Crystal  Case  Theory  Remark  Quadrupole coupling C_Q of ¹⁷O [MHz]
a-In–Ga–Zn–O with cation ratio In:Ga:Zn = 1:4:1  O atom (bonded to 1 In and 2 Ga; 3.38 Å from the defect) at an O vacancy (charge 0; the missing O was bonded to 3 In and 1 Ga; nearest metals Ga at 1.6 Å, In at 1.8 Å, In at 2.6 Å, In at 2.7 Å and Ga at 3.2 Å)  HSE06 on r2SCAN geometries  such values missed their lab check; a learned potential made the glass  6.54